Calculated properties

1. the aqueous cleavage of the Si-Si bond of SiH3-SiH3 (a cluster model of silicon) by OH⁻, no further explicit waters, etchant at 1 mol/L, associative path: LC-ωPBE-D3(BJ)/SMD//B3LYP-D4 (remark: this method missed its lab check; no saddle was found, so a constrained structure stands in for it; in ωB97M-V/SMD it lies below a neighboring minimum, so is no barrier from that side; with so few waters the separated reactants lie too high, so the etchant seems too reactive) Gibbs free energy of TS2 (Si–Si bond cleavage) relative to the separated reactants at 25 °C 4.8 kJ/mol
2. rutile TiO<sub>2</sub> with 1 Ti replaced by La and 1 by P in a supercell of 16 formula units, lowest arrangement found, stress-free, space group P1, the ideal rutile cell's axes a ≤ b: LDA (remark: not checked against measurements; the rutile cell is partly reconstructed; the rutile cell can't hold a distortion that may lower it) unit-cell dimension a 4.577 Å, b lattice parameter 4.640 Å, unit-cell edge length c 2.976 Å, volume per f.u. 31.59 Å³, largest departure of a unit-cell angle from 90° 1.0 °
3. Sb-doped 2H-WSe<sub>2</sub> (P63/mmc, 6.25% of Se sites substituted, 2.0×10²¹ cm⁻³), bulk layered crystal, periodic array of neutral dopants, at the undoped r2SCAN+rVV10 lattice, no spin-orbit coupling: TASK on r2SCAN+rVV10 geometries (remark: the same calculation in HSE06 missed its lab check; the sampled k-points may miss some valleys) Drude effective mass of the pure host with as many valence-band holes on a homogeneous negative background 0.873 mₑ, unscreened Drude plasma frequency of the pure host with equivalent jellium-compensated hole doping 1.78 eV
4. clean c-TaN(100) with a distorted structure, surface Ta atom (bonded to 5 N, and to I of the adsorbate; 0.6 Å below the adsorbate-free surface's top heavy atom; one of 2 alike) beside reacted HI (split into I (on Ta) and H (on Ta)), coverage 0.65 per nm²: r2SCAN on r2SCAN+rVV10 geometries (remark: the thin slab distorts; the surface is metastable, as it has a lower form; other products may be lower) Bader effective charge of tantalum in the ground state 1.79 e, Bader charge of Ta with the core hole (hole charge included) 1.30 e
5. alpha-Al2O3 [R-3c], Fe on Al's site, charge +1, 2 unpaired electrons, no free-carrier scattering, 1e20 defects/cm³, averaged over directions: r2SCAN + T-matrix and Boltzmann transport (remark: this method missed its lab check on dopants that give free carriers; the defect's scattering is probably a little low; leaves out scattering by the defect's spin or reorientation; the change in the bonds probably reaches beyond the atoms calculated) lattice contribution to thermal conductivity at room temperature including boundary scattering with L<sub>b</sub> = 20 nm 12.1 W/m·K, lattice contribution to thermal conductivity at room temperature including boundary scattering with L<sub>b</sub> = 100 nm 20.1 W/m·K, lattice contribution to thermal conductivity at room temperature including boundary scattering with L<sub>b</sub> = 1000 nm 29.8 W/m·K
6. hexagonal La<sub>2</sub>O<sub>3</sub>, Si on the La site neighboring F on the O site, charge +1, spin 1/2, on the O site with 6 La at a mean 2.73 Å, about C1 symmetry, nucleus: La with 7 O at 2.32 to 2.88 Å, 3.76 Å from the atom with the most spin: DD-PBE0 on HSE06 geometries (remark: this charge is never the stable one; the cell is far too small for this state) site spin magnetisation (Voronoi-cell integration) 0.114 electrons
7. gaseous La(SiMe3)Cl2⁻, doublet, rearranged, anion of: dichloro(trimethylsilyl)lanthanum: ωB97X-D3(BJ) La–Si interatomic distance 3.070 Å, shortest lanthanum–chlorine distance 2.667 Å
8. ferroelectric LiO<sub>3</sub>Ta, Nb on the Li site, in the growth that favours it most, with chemical potentials relative to the elements of -0.27 eV for Nb and -1.76 eV for Li: r2SCAN with HSE06 band edges (remark: not checked against measurements) formation energy at the VBM for charge state +3 -11.01 eV, formation energy at the VBM for charge state +2 -6.80 eV, formation energy at the VBM for charge state +1 -2.49 eV, formation energy at the VBM for charge state 0 1.97 eV, formation energy at the VBM for charge state -1 6.68 eV, formation energy at the VBM for charge state -2 11.40 eV
9. CoCp(CO)2 adsorbed on bare monoclinic HfO2(001), coverage 0.95 per nm², intact: r2SCAN+rVV10 (remark: the surface is metastable, as it has a lower form; a bond of the surface opens) net QTAIM charge of the adsorbate -0.10 e, adsorption-induced vacuum level shift -0.53 eV
10. Ir-on-Ir(100) thermal ALD with the Ir(C<sub>2</sub>H<sub>4</sub>)<sub>2</sub>(acac) half-cycle followed by the HCOOH half-cycle, doses: 10 Pa for 2 s then 100 Pa for 10 s, with 5 s purges, acac: acetylacetonate: a mean-field microkinetic model on RPBE//rev-vdW-DF2 (worse than guessing on published processes) (remark: this model missed its lab check; the precursor already loosens a ligand as it lands; the model has no sink for the precursor's carbon, so any that stays limits growth; no growth of Ir, with solid C favoured; that may be false, as this functional puts deposition too far uphill) net growth per cycle of iridium at a deposition temperature of 100 °C 0.00 atoms/nm², net growth per cycle of iridium at a deposition temperature of 200 °C 0.00 atoms/nm²
11. inward diffusion of N at the Mo/Si-terminated tetragonal MoSi<sub>2</sub>(110) surface, the most weakly bound atom of an adsorbed layer of 9.3 N atoms/nm² (5 per cell), with the others left on the surface, from its most stable site up to 2.15 Å deep to that 2.15 to 4.3 Å deep: RPBE on rescaled rev-vdW-DF2 geometries (remark: not checked against measurements; the layer reconstructs the surface, and other reconstructions may be lower; a whole plane shifted sideways, so it may depend on the slab's size) overall ΔE‡ (no ZPE correction) 3.47 eV
12. amorphous Ga-Zn oxide (Ga:Zn = 1:1), O atom (of a hydroxyl; neighbours Zn at 1.92 Å (which has 4 O), Zn at 2.11 Å (4 O), Zn at 2.21 Å (4 O); H at 0.976 Å; 0.98 Å from the defect) at interstitial H (charge +1; as a hydroxyl; nearest metals Zn at 2.4 Å, Zn at 2.4 Å, Zn at 2.4 Å, Zn at 2.7 Å and Ga at 2.7 Å): HSE06 ΔSCF on r2SCAN geometries (remark: a learned potential made the glass; without the cell's charged background, about 0.2 eV higher per unit of positive charge) O 1s core-level binding energy shift relative to the O average in the defect-free film 1.65 eV
13. arsenic atom replacing selenium in a free-standing 1T-HfSe<sub>2</sub> monolayer: r2SCAN+rVV10 with spin–orbit coupling (remark: depends on the cell's size; one charge is never the lowest in HSE06 (negative U); such values missed their lab check) ε(+1/0) − E<sub>v</sub> -0.60 eV, E<sub>c</sub> − ε(+1/0) 1.38 eV, vacuum-referenced (+1/0) charge transition level -6.31 eV
14. SiH<sub>3</sub>CH<sub>3</sub>* on Si-terminated tetragonal WSi<sub>2</sub>(112) with O* preadsorbed at 12.9 nm⁻², 1.24 nm² cell: rev-vdW-DF2 (remark: this method missed its lab check on clean surfaces; the surface itself rearranges; may include a further rebuilding of the surface) E<sub>ads</sub> (negative if bound) -0.58 eV
15. gaseous MoHCl, name: chlorohydridomolybdenum: binary-encounter-Bethe (BEB) theory on G0W0 levels//ωB97X-D3(BJ) (remark: not checked against measurements) ionization rate constant K<sub>iz</sub> for Maxwellian electrons at T<sub>e</sub> = 2 eV 5.3e-16 m³/s, ionization rate constant K<sub>iz</sub> for Maxwellian electrons at T<sub>e</sub> = 3 eV 3.7e-15 m³/s, ionization rate constant K<sub>iz</sub> for Maxwellian electrons at T<sub>e</sub> = 5 eV 2e-14 m³/s, ionization rate constant K<sub>iz</sub> for Maxwellian electrons at T<sub>e</sub> = 10 eV 8.9e-14 m³/s
16. reaction H2* → 2 H* on Al-terminated γ-TiAl(110) precovered with 11.0 Cl per nm², 1.37 nm² cell: harmonic transition-state theory on optB88-vdW//rev-vdW-DF2 (remark: the same calculation in rev-vdW-DF2 missed its lab check on clean surfaces' barriers; the surface itself rearranges; the layer rearranges into a lower form than its reference; the layer has a lower arrangement that the search missed; the barrier may be too high, as the path starts above the reactants' lowest state; counts from the reactant's rearranged layer; the top may be too high, as its layer is in a higher form than the reactant's; may include a further rebuilding of the surface; the layer is metastable; the saddle is mainly another motion than the bond's breaking) log10(k<sub>f</sub>/s⁻¹) at 200 °C -8.5, log10(k<sub>f</sub>/s⁻¹) at 300 °C -5.2, log10(k<sub>f</sub>/s⁻¹) at 400 °C -2.9
17. normal Al-O bond in the near-interface region of Al<sub>2</sub>O<sub>3</sub> on As-terminated In<sub>0.5</sub>Ga<sub>0.5</sub>As(001), 1.0 Å into the amorphous Al2O3 from interface 1, the upper As-terminated (001) face of In0.5Ga0.5As against Al2O3, total charge 0, reaction: Al-O + NH3 → Al-NH2 + H-O: HISS (remark: one path at one site in one model; the bonds that change differ from those named; an end point may not be fully relaxed; the products have a lower arrangement; not checked against measurements) relative energy of the final state (zero: separated neutral site and NH<sub>3</sub> gas molecule) 2.18 eV
18. cyclo[CH(SiH<sub>3</sub>)CHCHCHCH]* decomposition to (Cp)* and SiH<sub>3</sub>* over Si-terminated HfSi(210) (indexed with b < c < a): r2SCAN+rVV10//rev-vdW-DF2 (remark: not checked against measurements) energy of reaction with all species adsorbed separately -0.64 eV
19. amorphous Si<sub>2</sub>N<sub>2</sub>O terminated with 1.7 NH<sub>2</sub>, 3.4 OH and 3.4 NH per nm², surface Si atom (bonded to O and 3 N, and to O of the adsorbate; 1.9 Å below the adsorbate-free surface's top heavy atom) beside intact adsorbed acetone, coverage 0.85 per nm²: HSE06 ΔSCF on r2SCAN+rVV10 geometries (remark: its lab check passed, but had no case like this; one small patch, and a learned potential made the glass; the surface is metastable, as it has a lower form) Si 2p3/2 binding energy (referenced to the vacuum level of the adsorbate-free surface, calibrated to one measured line) 107.41 eV, Si 2p3/2 BE shift from the substrate signal 0.70 eV
20. α-cristobalite SiO2(101) with 4.9 single silanols per nm², band of the O-H stretch of hydrogen-bonded OH bonded to Si (the lower in wavenumber of 2 such; one mode per cell) at the reacting site after the step Ru(chd)(CO)3 → Ru(chd)(CO)2* + CO (chd = 1,3-cyclohexadiene), 1.6 nm² cell: r2SCAN+rVV10 (remark: such values missed their lab check in r2SCAN+rVV10; the product may have lower forms; rough for a hydrogen-bonded group) anharmonic vibrational frequency in the Morse approximation 3478 1/cm
21. cubic AlRu [Pm-3m], randomly distributed substitutional Ru on Al sites, 6.1 per 100 lattice sites, or 12% of the Al sites, begun with parallel moments: r2SCAN on PBEsol geometries (remark: this functional tends to overestimate metals' moments) Fermi-level DOS per atom 0.67 states/(eV atom)
22. gas-phase ligand-exchange reaction Pt(CH<sub>2</sub>CHCH<sub>2</sub>)<sub>2</sub> + GeH<sub>4</sub> → PtH(CH<sub>2</sub>CHCH<sub>2</sub>) + GeH<sub>3</sub>CH<sub>2</sub>CHCH<sub>2</sub>: ωB97X-D3(BJ) newly formed Pt–H bond distance in product 1 1.61 Å, Mayer bond order between the newly bonded Pt and H atoms in the first product 0.93, partial atomic charge (Hirshfeld) on Pt in product 1 0.15 e, newly formed Ge–C bond distance in product 2 1.96 Å, Mayer bond order between the newly bonded Ge and C atoms in the second product 0.98, Hirshfeld charge of the germanium atom in the second product 0.28 e
23. pristine (110) surface of rutile GeO<sub>2</sub>, ordered monolayer of the sulfonic acid C12H26O3S (R-SO3H → RSO3* + H*, R = dodecyl, H* on a surface anion), 2.8 molecules per nm², 1 per cell: rev-vdW-DF2 (remark: this kind of calculation missed its lab check; sensitive to the slab's thickness; such changes were mostly too negative) WF shift vs. uncoated substrate (flat-band vacuum-level step) -2.14 eV
24. fluorinated (-111) surface of monoclinic ZrO<sub>2</sub> with 18.0 F atoms per nm², reaction Zr* + 4 F* + 2 Hacnac(g) → Zr vacancy + ZrF2(acnac)2(g) + 2 HF(g) (acnac = 4-iminopent-2-en-2-olate) at a top Zr atom (originally bonded to 6 F; already out on the surface, 6.4 Å from its lattice site), in a rebuilt form of the surface, 1.33 nm² cell: RPBE//r2SCAN+rVV10 (remark: r2SCAN+rVV10 missed its lab check on which materials etch; the surface has many rebuilt forms, and lower ones may exist; the surface is metastable, as it has a lower form) energy change of the overall reaction per etched atom 1.53 eV
25. Ge(110) terminated with one F per outermost Ge atom, etch step (*Ge)GeF3 + Br2(g) → *GeBr + GeBrF3(g) (Br2 breaking the last Ge-Ge back bond; once the site has reacted with 2 F2), 1.36 nm² cell: ωB97M-V//r2SCAN+rVV10 (remark: not checked against measurements) energy of the separated products relative to the separated reactants -2.07 eV
26. H at an interstitial site in low-density amorphous InGaZnO<sub>4</sub>, ρ = 5.24 g cm⁻³, 168-atom sample no. 3, Fermi level at the conduction band minimum, against ½H2: HISS (remark: a learned potential made the glass; the activation energy is too high, to judge by measurements) formation plus migration energy for long-range diffusion, from the lowest-energy site, charge state +1 0.44 eV
27. bare Co(0001) slab, O atom (bonded to H and C) of intact adsorbed tBuCOOH, coverage 1.19 per nm²: r2SCAN+rVV10 bond distance R(O–H) 1.00 Å, bond distance R(O–C) 1.31 Å, height above the topmost non-hydrogen atom of the adsorbate-free surface 3.1 Å
28. the aqueous oxidation of the Ge-Si bond of GeH(OH)2-SiH3 (a cluster model of SiGe) by H2O2 with NH3, 3 further explicit waters, etchant at 1 mol/L, its parts already together, multistep oxidation: ωB97M-V/SMD//B3LYP-D4 (remark: this method missed its lab check; ωB97M-V's barriers for Ge and SiGe are far above those from measured etch rates) gas-phase electronic term ΔE‡_gas of the Gibbs energy of activation at 25 °C -18.4 kJ/mol, ΔΔG‡_solv (continuum model, 25 °C) 5.3 kJ/mol, ZPE correction to the activation free energy at 25 °C 9.4 kJ/mol, thermal enthalpy term ΔH‡_therm of the Gibbs energy of activation at 25 °C -1.5 kJ/mol, entropic contribution (−TΔS‡) to the Gibbs free energy of activation at 25 °C 58.5 kJ/mol
29. shorted capacitor of wurtzite AlN (0001) on Pt(111) and under Ti-ended TiN(111), 8 cation planes thick, fcc Pt and rock-salt TiN strained to fit the film, abrupt single-domain model, polarized toward the top interface, planes counted from the interface that the polarization points away from: r2SCAN+rVV10 (remark: not checked against measurements; an electrode reconstructed) cation ⟨q<sub>Bader</sub>⟩ in cation layer 7 2.40 e, cation ⟨q<sub>Bader</sub>⟩ in cation layer 8 1.48 e
30. gas-phase protolysis Ru(Me-amd)2(CO)2 + CH3CH(CH3)OH → Ru(CH3CH(CH3)O)(Me-amd)(CO)2 + HMe-amd, HMe-amd: N,N'-dimethylacetamidine, Me-amd: N,N'-dimethylacetamidinate: transition-state theory with Eckart tunneling on ωB97M-V//ωB97X-D3(BJ) (remark: this method missed its lab check on rates) log10 per-collision reaction probability (HPL, 100 °C) -15.2, log10 per-collision reaction probability (HPL, 200 °C) -11.8, log10 per-collision reaction probability (HPL, 300 °C) -10.2, log10 per-collision reaction probability (HPL, 400 °C) -9.6
31. amorphous In-Ga-Zn oxide (In:Ga:Zn = 2:1:2), In atom (bonded to 6 O; 3.73 Å from the defect) at an O vacancy holding one H (charge -1; as H on metal; the missing O was bonded to 1 In, 1 Ga and 1 Zn; nearest metals Ga at 1.5 Å, Zn at 1.9 Å, In at 2.0 Å, Zn at 3.4 Å and Zn at 3.7 Å): LAK on r2SCAN geometries (remark: such values missed their lab check, which had only other elements; a learned potential made the glass; it may ionize in a larger cell; metals trap two of the electrons, and in HSE06 such forms are almost never as stable as charge +1) ¹¹⁵In NMR quadrupolar coupling parameter C_Q 177 MHz
32. gaseous CoCp(C4H6)⁺, doublet, cation of: (butadiene)(cyclopentadienyl)cobalt: ωB97X-D3(BJ) Hirshfeld charge on Co 0.22 e, Cp ligand charge (Hirshfeld) 0.34 e, Hirshfeld charge on the butadiene ligand 0.44 e, spin population (Hirshfeld) of the cobalt atom 0.95, Hirshfeld spin on Cp 0.01, Hirshfeld spin population on the butadiene ligand 0.03